We ran PET-MAD-S 1.6 (machine-learned potential) on cubic Cs3AlF6 in Fm-3m (-0.5% uniaxial strain along [110]) and found that its ΔE vs. the undeformed cell is 0.040 meV per atom and its uniaxial stress σ (positive in tension) is -0.128 GPa.